DFT results

α″-Fe8N by r2SCAN -> volumetric mass density 7.58 g/cm3, formation energy with respect to competing phases -27 meV per atom, cohesion energy 4.74 eV atom⁻¹, Fermi-level density of states 0.36 per eV per atom; vs measured: density = 7.5 g/cm³ (x-ray density)
WOSBr6 (space group C2) by r²SCAN+rVV10 -> formation energy per atom -0.63 eV atom⁻¹
trigonal C2H (space group P-3m1) by LDA -> cell volume per atom 6.0 Å³ per atom
SrICl (space group Pnma), temperature: 300 by Boltzmann equation in PET-MAD, on a structure that the potential relaxed and DFT didn't -> average lattice thermal conductivity at 300 K from the Boltzmann transport equation with a machine-learned potential 0.94 W/(m·K), κph at 300 K along the most thermally conductive direction, from the BTE using a machine learning potential (MLP) 1.05 W/(m·K), lattice thermal conductivity along the least conductive direction at 300 K (BTE, machine-learned potential) 0.87 W/(m·K), ratio of maximum to minimum directional lattice thermal conductivity at 300 K from the Boltzmann transport equation with a machine learning interatomic potential 1.21, MLIP-BTE average κ_lat at 300 K with no isotope scattering 0.94 W/(m·K), mean frequency-normalised phonon linewidth at 300 K from MLIP-based Boltzmann transport 4.0 %